compound & symmetry & case & theory & result \\
\hline
ZrTiV2N4 & R3m & O substituting for N (site 4 of 8), 12.5% O & DFT-HSE06 & density of states within about 0.4 eV of the Fermi energy 0.405 states/eV per atom \\
YSc3Te8 & C2 & - & PET-MAD-S 1.6 (machine-learned potential) & G_Hill 21.91 GPa; Hill-averaged Young's modulus 56.40 GPa; maximum zone-centre vibrational frequency of the computational cell 208.2 cm^-1; E_mix (ref. ScTe2 and YTe2, both Immm) 8.916 meV atom⁻¹; Poisson's ratio (Voigt–Reuss–Hill average) 0.287; longitudinal wave velocity of the polycrystalline aggregate 3.470 km/s \\
intermetallic FePt2Ni6(001) & C2/m & 21.6 Å thick layer & DFT-HSE06 & work function 4.71 eV \\
W3VSe5Te3 & Pm & - & PBEsol+DMFT & maximum long-time d-shell magnetic moment in the paramagnetic phase 0.415 μ_B; maximum equal-time d-shell moment 1.888 μ_B; mass enhancement m*/m 1.233 \\
ZrTiSe2Te2 & - & Br substituting for Te (site 4 of 4) in a sheet, 1 in 12 & DFT-PBEsol & ΔE_sub -1.18 eV \\
Ga12Al9Ge2P19 & P3 & far pair & DFT-r2SCAN & lattice parameter along the a axis 10.27 Å; lattice constant c 9.506 Å; d_min(Ge–Ge) 6.725 Å \\
zirconium tantalum germanide Zr2TaGe2 & P4/mbm & (100) facet, 10.4 Å thick layer & r2SCAN+SOC & surface energy 2.46 J m⁻² \\
intermetallic NbPt9Ga2 & P4/mmm & Cd substitutional on Ga (CdGa), 1 out of 4 & DFT-HSE06 & ΔE_sub 1.02 eV \\
BaSrSe2O8 & R-3 & N substitutional on O (NO) (4-fold site), N doping level: 12.5% & DFT-r2SCAN & lattice parameter along the a axis 5.427 Å; lattice constant c 22.89 Å; mean shortest interatomic distance from the doping site 1.748 Å; volume change per atom 1.396 % \\
LaIr2B2C(100) & I4/mmm & 9.6 Å thick layer & v2-sregTM & work function 4.13 eV \\
intermetallic V4Mo(0001) & R-3m & 4.3 Å thick layer & DFT (LDA) & density of states within about 0.2 eV of the Fermi energy 1.161 states/eV per atom \\
intermetallic Ru2NiCu5 & P3m1 & - & DFT-PBEsol & ΔHf 0.16 eV/atom \\